Co2Pd2SiGe in P3m1, -0.75% uniaxial strain along [0001]
functional: PBEsol
near-Fermi-level density of states (DOS, window half-width ≈ 0.2 eV): 0.664 states/eV per atom
strain energy: 0.253 meV/atom
applied uniaxial stress (σ > 0 for tension): -0.665 GPa

HfCo3P2 in P6/mmm
functional: r2SCAN
near-Fermi-level density of states (DOS, window half-width ≈ 0.2 eV): 0.629 states/eV per atom
spin polarisation near the Fermi level: 48.50 %
maximum atom-resolved spin moment: 0.489 μ_B

FeCoPd in I4mm
functional: PBEsol
near-Fermi-level density of states (DOS, window half-width ≈ 0.2 eV): 0.822 states/eV per atom
mean magnitude of the group velocity on the Fermi surface: 3.157 10⁵ m/s
spin polarisation near the Fermi level: -63.04 %
maximum atom-resolved spin moment: 2.776 μ_B

CdZr2NiIn in Cmmm
functional: SCAN
near-Fermi-level density of states (DOS, window half-width ≈ 0.2 eV): 0.543 states/eV per atom

hcp gold in P6_3/mmc
functional: PBE
remark: doubtful
near-Fermi-level density of states (DOS, window half-width ≈ 0.2 eV): 0.314 states/eV per atom
structural energy difference ΔE relative to the fcc phase: 12.05 meV/atom

SnP3 in R-3m, at 8 GPa
functional: PBE
near-Fermi-level density of states (DOS, window half-width ≈ 0.2 eV): 0.210 states/eV per atom

W3Mo3B2P2 in Amm2, -1% biaxial strain in the (001) plane
functional: SCAN
near-Fermi-level density of states (DOS, window half-width ≈ 0.2 eV): 0.498 states/eV per atom

ZnMnTe2 in P-3m1
functional: LDA
remark: not the ground state
near-Fermi-level density of states (DOS, window half-width ≈ 0.2 eV): 0.467 states/eV per atom
mean magnitude of the group velocity on the Fermi surface: 4.278 10⁵ m/s
spin polarisation near the Fermi level: 2.47 %
maximum atom-resolved spin moment: 4.420 μ_B

PtAg3 in Pm-3m
functional: PW91
near-Fermi-level density of states (DOS, window half-width ≈ 0.2 eV): 0.320 states/eV per atom
mean magnitude of the group velocity on the Fermi surface: 8.877 10⁵ m/s

rocksalt europium sulphide, +1.6% strain along the [111] axis, no transverse cell relaxation
functional: PBEsol
remark: doubtful
near-Fermi-level density of states (DOS, window half-width ≈ 0.2 eV): 0.696 states/eV per atom
spin polarisation near the Fermi level: 82.75 %

NiPd in C2/m
functional: PBEsol
near-Fermi-level density of states (DOS, window half-width ≈ 0.2 eV): 1.588 states/eV per atom
mean magnitude of the group velocity on the Fermi surface: 2.298 10⁵ m/s
spin polarisation near the Fermi level: -78.83 %
maximum atom-resolved spin moment: 0.846 μ_B

Pt3Cd3Sn2 in Pm
functional: PBE
near-Fermi-level density of states (DOS, window half-width ≈ 0.2 eV): 0.329 states/eV per atom

WReS3Se in P3m1
functional: LDA
near-Fermi-level density of states (DOS, window half-width ≈ 0.2 eV): 0.402 states/eV per atom

SbBP2 in P3m1, lattice parameters set to AlBP2 values
functional: r²SCAN+D3(BJ)
near-Fermi-level density of states (DOS, window half-width ≈ 0.2 eV): 0.469 states/eV per atom

TaMoSSe3 in P3m1
functional: PBE+D3(BJ)
near-Fermi-level density of states (DOS, window half-width ≈ 0.2 eV): 0.442 states/eV per atom

SrAl2Si2 in P-3m1, pressure: 1 GPa
functional: PBEsol
near-Fermi-level density of states (DOS, window half-width ≈ 0.2 eV): 0.151 states/eV per atom

NbAlC2 in P4/mmm
functional: PBE
near-Fermi-level density of states (DOS, window half-width ≈ 0.2 eV): 0.245 states/eV per atom
mean magnitude of the group velocity on the Fermi surface: 4.748 10⁵ m/s
Hill shear modulus: 156.4 GPa
VRH Young's modulus: 388.3 GPa
elastic tensor component C11: 485.4 GPa
elastic tensor component C12: 153.3 GPa

LiNi2Sn in Fm-3m, +2% equibiaxial strain in (110), other strain components zero
functional: PBEsol+SOC
near-Fermi-level density of states (DOS, window half-width ≈ 0.2 eV): 0.673 states/eV per atom
mean magnitude of the group velocity on the Fermi surface: 4.946 10⁵ m/s

CsCl-type LaHg in Pm-3m
functional: r2SCAN
near-Fermi-level density of states (DOS, window half-width ≈ 0.2 eV): 1.417 states/eV per atom
mean magnitude of the group velocity on the Fermi surface: 3.079 10⁵ m/s

RuCoSi4 in R-3m, pressure: 10 GPa
functional: WC
near-Fermi-level density of states (DOS, window half-width ≈ 0.2 eV): 0.287 states/eV per atom

ordered Bi2Se0.5Te2.5 in Cm
functional: LDA
remark: doubtful
near-Fermi-level density of states (DOS, window half-width ≈ 0.2 eV): 0.075 states/eV per atom

Ca2CdGe in Fmmm, uniaxially strained by +2% along [001]
functional: revPBE
near-Fermi-level density of states (DOS, window half-width ≈ 0.2 eV): 0.365 states/eV per atom
strain energy: 1.991 meV/atom
applied uniaxial stress (σ > 0 for tension): 1.119 GPa

Zr3C2 in P63/mmc, at 8 GPa
functional: r2SCAN
near-Fermi-level density of states (DOS, window half-width ≈ 0.2 eV): 0.193 states/eV per atom

TaTi3Si3Ge in Pmm2, ε_biax = +2.4% in the (001) plane
functional: r2SCAN
near-Fermi-level density of states (DOS, window half-width ≈ 0.2 eV): 0.538 states/eV per atom

AuSiAs in F-43m
functional: PBEsol
near-Fermi-level density of states (DOS, window half-width ≈ 0.2 eV): 0.300 states/eV per atom

MnPtTe2 in Pmma, +2% uniaxial strain along [100], other dimensions held
functional: r2SCAN
remark: doubtful: it relaxed to a cell whose proportions differ from the given one's by over 8%
near-Fermi-level density of states (DOS, window half-width ≈ 0.2 eV): 0.541 states/eV per atom
spin polarisation near the Fermi level: -4.36 %
maximum atom-resolved spin moment: 4.298 μ_B
strain energy: 1.579 meV/atom
applied uniaxial stress (σ > 0 for tension): 1.168 GPa

MoWO5 in I4mm, pressure: 3 GPa
functional: PBE
near-Fermi-level density of states (DOS, window half-width ≈ 0.2 eV): 0.400 states/eV per atom

In2NSb in P3m1
functional: revPBE
near-Fermi-level density of states (DOS, window half-width ≈ 0.2 eV): 0.374 states/eV per atom
mean magnitude of the group velocity on the Fermi surface: 4.854 10⁵ m/s

CoHgPb4 in I422
functional: PBE
near-Fermi-level density of states (DOS, window half-width ≈ 0.2 eV): 0.891 states/eV per atom
spin polarisation near the Fermi level: -51.17 %
maximum atom-resolved spin moment: 1.426 μ_B

AlSnTe2 in P4/mmm
functional: LAK
near-Fermi-level density of states (DOS, window half-width ≈ 0.2 eV): 0.385 states/eV per atom
mean magnitude of the group velocity on the Fermi surface: 6.544 10⁵ m/s

NbTi3C4 in Pmmm, ε_biax = +1.2% in the (001) plane
functional: PBEsol
remark: doubtful: the k-mesh, or the interpolation on it, may be too coarse
near-Fermi-level density of states (DOS, window half-width ≈ 0.2 eV): 0.250 states/eV per atom

Ba2PbSnO6 in P4/mmm, uniaxially strained by +1% along [110]
functional: r2SCAN
remark: doubtful: the average over energy may be far from the value at the Fermi level itself, and can even change the other way
near-Fermi-level density of states (DOS, window half-width ≈ 0.2 eV): 0.194 states/eV per atom